clean Al(111), one impact of a neutral 25 eV Ar atom, normal incidence, aimed 0.1 Å from the topmost Al atom, impact parameters 0.10 Å to top-layer Al and 1.54 Å to Al lying 2.5 Å below the top, slab temperature 0 K
functional: r2SCAN molecular dynamics
remark: one trajectory, not a mean
max. Ar depth relative to the highest host atom (positive below, negative above): -0.72 angstrom
minimum over time of the distance from the projectile to the nearest Al atom: 1.51 angstrom
maximum Al recoil energy in the slab: 17.80 eV

free sheet of graphene, one impact of a neutral 50 eV Ar atom, target at 0 K, bombarded at 55° to the normal, line of incidence 1.92 and 1.27 Å from two C atoms in the top surface plane
functional: r2SCAN molecular dynamics
remark: one trajectory, not a mean
max. Ar depth relative to the highest host atom (positive below, negative above): -1.19 angstrom
minimum over time of the distance from the projectile to the nearest C atom: 1.60 angstrom
maximum C recoil energy in the slab: 3.82 eV

clean MgO(100), one impact of a neutral 50 eV Ar atom, incident along the normal, aimed at a point 0.1 Å from the middle of the widest gap between the top atoms, on a line that passes 1.40 Å from O at the top and 1.45 Å from Mg at the top, slab at 0 K
functional: RPBE molecular dynamics
remark: not checked against measurements; one trajectory, not a mean
max. Ar depth relative to the highest host atom (positive below, negative above): 1.92 angstrom
maximum recoil energy of any slab atom: 6.10 eV